* H-covered Ge(110) with one adatom bound to each topmost Ge, etch step (*Ge)(*GeH)2Ge(OH) + HF(g) → (*GeH)2GeF(OH) + *GeH (HF breaking the Ge-Ge back bond), 1.36 nm² cell: r2SCAN+rVV10 zero-point energy term ΔZPE in the reaction barrier from the adsorbed state -0.07 eV, ZPE correction to E_TS (referenced to the separated reactants) 0.01 eV, ΔE_ZPE of adsorption into the pre-reaction state 0.08 eV, ΔE_ZPE for forming the product from the separated reactants 0.00 eV